Computed values

hydroxylated hexagonal La2O3(0001), with 10.0 OH per nm², Cl atom (in AlCl2; bonded to Al; accepting an H bond from O; one of 2 alike) of the adsorbed product of the step O-H* + AlCl3 → O-AlCl2* + HCl, coverage 0.83 per nm²
functional: r2SCAN+rVV10
remark: one of several forms of this termination; the surface is metastable, as it has a lower form; the product may have lower forms
d(Cl–Al): 2.15 Å
H···acceptor distance of the hydrogen bond accepted from O: 2.45 Å
vertical offset Δz from the highest non-H atom of the pre-adsorption surface: 2.5 Å

hydroxylated (-111) face of monoclinic-phase ZrO2 bearing 4.5 bridging OH groups per square nanometer, Cl atom (bonded to Al, and to Zr of the surface) of intact adsorbed AlCl3, coverage 0.75 per nm²
functional: r2SCAN+rVV10
remark: a bond of the surface opens
d(Cl–Al): 2.25 Å
chlorine–zirconium bond distance to the surface: 2.70 Å
vertical offset Δz from the highest non-H atom of the pre-adsorption surface: 1.1 Å

clean (111)-oriented Cu2O surface, Cl atom (in CH3AlCl; bonded to Al, and to Cu of the surface) of reacted AlMe2Cl (split into CH3AlCl (on Cu and O) and CH3O (with O from the slab, with no bond to the surface)), coverage 0.81 per nm²
functional: r2SCAN+rVV10
remark: another termination may be more stable; the surface is metastable, as it has a lower form; other products may be lower
d(Cl–Al): 2.30 Å
chlorine–copper bond distance to the surface: 2.20 Å
vertical offset Δz from the highest non-H atom of the pre-adsorption surface: 1.5 Å

clean (10-10)-oriented GaN surface, Cl atom (bonded to Al) of intact adsorbed AlCl3, coverage 1.01 per nm²
functional: r2SCAN+rVV10
remark: at best metastable, as a reacted form is lower
d(Cl–Al): 2.15 Å
vertical offset Δz from the highest non-H atom of the pre-adsorption surface: 2.6 Å